Calculated properties

Cd2SSe (space group Cm, #8), Cm order with 44% unlike pairs | revPBE+D3(BJ) | formation energy from the elements: -0.59 eV atom⁻¹
Cd3Mg3S5Se (space group Pmm2, #25) | PBE (remark: doubtful: it includes the strain energy of another functional's geometry) | formation energy from the elements: -0.91 eV atom⁻¹
Ta2Nb3TiC6 (space group Pm) | PBEsol | formation energy from the elements: -0.72 eV atom⁻¹
Sr2SnTiO6 (space group P4/mmm) | PBEsol (remark: doubtful: it includes the strain energy of another functional's geometry) | formation energy from the elements: -2.75 eV atom⁻¹